* 4H-SiC, Pt incorporated on the C sublattice, 4H polytype, quasi-cubic (k) C site, charge +2: r2SCAN meta-GGA Pt self-force constant along the softest principal axis 20.9 eV/Å², on-site force constant of Pt along the intermediate principal axis 20.9 eV/Å², largest eigenvalue of the on-site force-constant matrix of Pt 22.6 eV/Å²